Calculated properties

orthorhombic NiTaGe(1 1 2) slab (space group #62), ISPIN = 1 / r²SCAN / surface energy γ: 2.0 J/m^2
trigonal Al20Nb3Ti (space group #149) / r²SCAN / V/N: 16 Å3/atom
MoB3As5 (space group P63mc) / r²SCAN / magnetic moment: 0.0 μB/atom
cubic LaSr3O4(1 1 0) slab (space group #221) / r²SCAN / surface energy γ: 0.8 J/m^2
YMg4Zr4 (space group I4/mmm) / r²SCAN / G-modulus: 26 GPa / tensile modulus: 67 GPa
rhombohedral AlSi7C7N (space group #160), carriers: electrons / PBEsol, with the gap widened to HSE06's / high-frequency dielectric constant with the band gap corrected to the HSE06 value: 6.1 / ε_static (Eg widened to the HSE06 value): 9.8
Cu3Al2 (space group P-3m1) / r²SCAN / V/N: 14 Å3/atom
tetragonal BeZnTe2 (space group #115), temperature: 300 / HSE06 / BTE-predicted c-direction phonon thermal conductivity κph at 300 K in HSE06: 8.13 W/(m·K) / increase in lattice thermal conductivity on isotopic purification at 300 K (HSE06): 12.4 %
tetragonal In3PdRh2Ge4(1 0 1) slab (space group #139) / r²SCAN / vacuum work function: 4.2 eV
CsNa8Br (space group P4mm) / optB86b-vdW / V/N: 38 Å3/atom
orthorhombic Ru3NbSc2 (space group #65) / r²SCAN, from the optical spectrum / intraband plasma energy ħω_p: 5.25 eV
CsLaCuTe3 (space group Cmcm) / optB86b-vdW / V/N: 36 Å3/atom
hexagonal CuLiO2 (space group #176) / r²SCAN+U, from the elastic constants / longitudinal elastic wave velocity of the polycrystalline aggregate: 4.47 km/s / polycrystalline transverse sound velocity: 2.17 km/s / Debye temperature (TD) derived from the elastic tensor: 231 K
half-Heusler SnPdZr / r²SCAN / formation energy: -0.9 eV per atom
ordered inverse spinel magnesium indate (space group #91) / r²SCAN / magnetic moment: 0.0 μB/atom
hexagonal Al3IrHf2 (space group #194) / PBEsol / magnetic moment: 0.0 μB/atom